CO2 (R-3c), at 2 GPa by HISS → theoretical band gap 9.70 eV
Ni3Sn-type Rh3Mo by DFT (r2SCAN) → lowest optical phonon frequency at Γ (imaginary shown as negative) 108.8 cm^-1